First-principles data

B2C3Rh2Th3 (I4/mmm) / r²SCAN / mean atomic volume: 15.3 Å³ per atom
BO3Rh (R-3c), start: r²SCAN / GW (G0W0 from r²SCAN) / calculated energy band gap: 2.79 eV
InPS4 (100) (I-4) / r²SCAN+rVV10 / surface energy σ: 0.45 J m⁻²
zircon-type tantalum borate / r²SCAN / volumetric mass density: 8.00 g/cm^3 / energy relative to the most stable decomposition products: -68 meV per atom / E_coh: 7.18 eV atom⁻¹; vs experimental value: density 7.86 g/cm³ (behierite)